DFT results

monoclinic HfO2 (space group P21/c), interstitial Co, charge +3, spin 1, about Ci symmetry, nucleus: Co with 4 O at 1.82 to 1.84 Å and 2 Hf at 2.59 Å, part of the defect and with the most spin by HSE06 (remark: not checked against measurements) → quadrupolar coupling constant C_Q of ⁵⁹Co -91.0 MHz, quadrupole asymmetry parameter 0.60
elemental silicon-I, carbon–cobalt complex (C_{Si}–Co_{i}), charge 0, spin 1/2, about C2v symmetry, nucleus: Co with 9 Si at 2.34 to 2.66 Å, part of the defect and with the most spin by PBEsol on HSE06 geometries (remark: not checked against measurements) → quadrupolar coupling constant C_Q of ⁵⁹Co -79.5 MHz
monoclinic indium gallium zinc oxide (InGaZnO4) (space group P2/m, No. 10), cobalt at the gallium position (Co_{Ga}), Ga and Zn ordered in rows, charge 0, spin 2, about Cs symmetry, nucleus: Co with 5 O at 1.87 to 2.16 Å, part of the defect and with the most spin by DD-PBE0 on HSE06 geometries (remark: not checked against measurements) → quadrupolar coupling constant C_Q of ⁵⁹Co 181 MHz